Simulation summary

amorphous Hf0.59Al0.41O0.788N0.671 | r2SCAN+rVV10 (remark: a learned potential made the glass; this method failed its lab check; its conductivities tend to be low) | diffuson thermal conductivity (Allen-Feldman) at 300 K 0.759 W/m·K | thermal diffusivity coefficient at 300 K 0.315 mm²/s
amorphous 78.8SiO2-12.7Al2O3-8.5B2O3 (mol%) | r2SCAN+rVV10 (remark: a learned potential made the glass; the cells have voids; this method failed its lab check; its conductivities tend to be low) | diffuson thermal conductivity (Allen-Feldman) at 300 K 0.872 W/m·K | thermal diffusivity coefficient at 300 K 0.502 mm²/s
amorphous 29.9In2O3-28.6GeO2-24.7SnO2-16.9ZnO (mol%) | r2SCAN+rVV10 (remark: a learned potential made the glass; this method failed its lab check; its conductivities tend to be low) | diffuson thermal conductivity (Allen-Feldman) at 300 K 0.757 W/m·K | thermal diffusivity coefficient at 300 K 0.303 mm²/s
amorphous 37.7SnO2-18.2In2O3-32.5ZnO-11.7Ga2O3 (mol%) | r2SCAN+rVV10 (remark: a learned potential made the glass; this method failed its lab check; its conductivities tend to be low) | diffuson thermal conductivity (Allen-Feldman) at 300 K 0.798 W/m·K | thermal diffusivity coefficient at 300 K 0.312 mm²/s